Simulation summary

* C12H4N4S3 in Pna2_1, #33, at a pressure of 1.5 GPa: r2SCAN+D3(BJ) lowest optical phonon at the zone centre (negative if imaginary) 26.70 cm⁻¹
* Cd4PdPt in P4/mmm, #123: PET-OMat-S (machine-learned potential) lowest optical phonon at the zone centre (negative if imaginary) 48.64 cm⁻¹
* ZnMgCaSi2 in I-4m2, #119: DFT-PBEsol lowest optical phonon at the zone centre (negative if imaginary) 93.76 cm⁻¹
* Ru2MoNb3 in P4/mmm, #123: MACE-MPA-0 (machine-learned potential) lowest optical phonon at the zone centre (negative if imaginary) 82.58 cm⁻¹
* AgMg2EuSi in I4mm, #107: SevenNet-0 (machine-learned potential) lowest optical phonon at the zone centre (negative if imaginary) 75.39 cm⁻¹
* BiTh in P6_3/mmc, #194: r2SCAN+SOC lowest optical phonon at the zone centre (negative if imaginary) 80.89 cm⁻¹
* beta-InSe, +2% equibiaxial strain in (0001): SevenNet-l3i5+D3(BJ) (machine-learned potential) lowest optical phonon at the zone centre (negative if imaginary) 17.70 cm⁻¹
* Ga2PAs in P3m1: DFT-PBEsol lowest optical phonon at the zone centre (negative if imaginary) 50.50 cm⁻¹
* Ir3MoHf4 in I4/mmm, #139: DFT-PBEsol lowest optical phonon at the zone centre (negative if imaginary) 85.24 cm⁻¹
* CdZn2HgS4 in I-4: PET-MAD-S 1.6 (machine-learned potential) lowest optical phonon at the zone centre (negative if imaginary) 42.88 cm⁻¹
* Pt2Mg3 in P-3m1: DFT-HSE06 lowest optical phonon at the zone centre (negative if imaginary) 86.28 cm⁻¹
* FeYC2 in Amm2, #38: DFT-r2SCAN (remark: doubtful) lowest optical phonon at the zone centre (negative if imaginary) 107.7 cm⁻¹
* InYb3N2 in P6_3/mmc, #194: PET-OMat-S (machine-learned potential) (remark: doubtful: it relaxed to a cell whose proportions differ from the given one's by over 8%) lowest optical phonon at the zone centre (negative if imaginary) 28.10 cm⁻¹
* Ru3PtPdNi7 in Fmmm: PET-OMat-S (machine-learned potential) lowest optical phonon at the zone centre (negative if imaginary) 47.23 cm⁻¹
* Ti8W in I4/mmm: DFT-PBEsol lowest optical phonon at the zone centre (negative if imaginary) -93.88 cm⁻¹
* SnCdK2I6 in R3, #146: AM05 lowest optical phonon at the zone centre (negative if imaginary) 25.55 cm⁻¹